Ca2La2Zn3 (space group R-3m) by r²SCAN → real part ε1 of the complex permittivity for 633 nm light -7.6, ε″(633 nm) 19
LaMnO3 (space group P63/mmc) by r2SCAN+U → real part ε1 of the complex permittivity for 633 nm light 4.4, ε″(633 nm) 0.98
Ba2ZnSn3 (space group Pmm2) by r²SCAN → real part ε1 of the complex permittivity for 633 nm light 5.2, ε″(633 nm) 19
GeV4Se4S4 (space group F-43m) by r²SCAN → real part ε1 of the complex permittivity for 633 nm light 6.5, ε″(633 nm) 4.6
Mg2Zn (space group P6_222) by r²SCAN → real part ε1 of the complex permittivity for 633 nm light -30, ε″(633 nm) 16
MgRuAl11 (space group C2/m) by r²SCAN → real part ε1 of the complex permittivity for 633 nm light -18, ε″(633 nm) 36
Au4Al2Sn (space group R-3m) by r²SCAN → real part ε1 of the complex permittivity for 633 nm light -27, ε″(633 nm) 27
PdCu2Au (space group I4/mmm) by r²SCAN → real part ε1 of the complex permittivity for 633 nm light -10, ε″(633 nm) 16
La3Pd2B2N3 (space group I4/mmm) by r²SCAN → real part ε1 of the complex permittivity for 633 nm light 1.6, ε″(633 nm) 4.3
Mg6ZnIn5 (space group P2/m) by r²SCAN → real part ε1 of the complex permittivity for 633 nm light -26, ε″(633 nm) 36
Pt2VAl (space group P4/mmm) by r²SCAN → real part ε1 of the complex permittivity for 633 nm light 8.1, ε″(633 nm) 25
Ti2Cr3Fe (space group R-3m) by r²SCAN → real part ε1 of the complex permittivity for 633 nm light 0.79, ε″(633 nm) 37
LaSc2Zr (space group P4/mmm) by r²SCAN → real part ε1 of the complex permittivity for 633 nm light -8.2, ε″(633 nm) 23
Ag5Ge (space group Cmmm) by r²SCAN → real part ε1 of the complex permittivity for 633 nm light -14, ε″(633 nm) 14
TaNbZn (space group Cmme) by r²SCAN → real part ε1 of the complex permittivity for 633 nm light -6.7, ε″(633 nm) 24
La2Pt4AgSn3 (space group P-4m2) by r²SCAN → real part ε1 of the complex permittivity for 633 nm light 0.38, ε″(633 nm) 15
NiHg4 (space group Im-3m) by r²SCAN → real part ε1 of the complex permittivity for 633 nm light -6.9, ε″(633 nm) 19
La3Ir3Zn2 (space group Cmcm) by r²SCAN → real part ε1 of the complex permittivity for 633 nm light 3.3, ε″(633 nm) 24
scandium digermanide (ScGe2) (space group I4_1/amd) by r²SCAN → real part ε1 of the complex permittivity for 633 nm light -4.2, ε″(633 nm) 19
Pd7SnP2Te2 (space group I4/mmm) by r²SCAN → real part ε1 of the complex permittivity for 633 nm light -14, ε″(633 nm) 25
LaAuSi3 (space group I4mm) by r²SCAN → real part ε1 of the complex permittivity for 633 nm light 0.01, ε″(633 nm) 28
AuSb4 (space group P2_1/c) by r2SCAN+rVV10 → real part ε1 of the complex permittivity for 633 nm light 1.6, ε″(633 nm) 26
Ca2IrPdAl4 (space group Amm2) by r²SCAN → real part ε1 of the complex permittivity for 633 nm light -6.2, ε″(633 nm) 8.9
Sc4RhAu3 (space group Pmmm) by r²SCAN → real part ε1 of the complex permittivity for 633 nm light -3.2, ε″(633 nm) 6.2
CaAlGe (space group P6_3/mmc) by r²SCAN → real part ε1 of the complex permittivity for 633 nm light 11, ε″(633 nm) 18
Sr2AgSb2 (space group C2/m) by r2SCAN+rVV10 → real part ε1 of the complex permittivity for 633 nm light 16, ε″(633 nm) 14
PdAuSn4 (space group P21/c) by r²SCAN → real part ε1 of the complex permittivity for 633 nm light -14, ε″(633 nm) 32
Zr2AuZn6 (space group P-3m1) by r²SCAN → real part ε1 of the complex permittivity for 633 nm light -3.2, ε″(633 nm) 19
CaNiZnSi2 (space group I-4m2) by r²SCAN → real part ε1 of the complex permittivity for 633 nm light 6.3, ε″(633 nm) 9.0
Sc2Ni3PtGa2 (space group P3m1) by r²SCAN → real part ε1 of the complex permittivity for 633 nm light -4.3, ε″(633 nm) 15
AlB2-type VB2 (space group P6/mmm) by r²SCAN → real part ε1 of the complex permittivity for 633 nm light -7.5, ε″(633 nm) 15
CaHfRh4Si4 (space group P4/mmm) by r²SCAN → real part ε1 of the complex permittivity for 633 nm light -0.03, ε″(633 nm) 17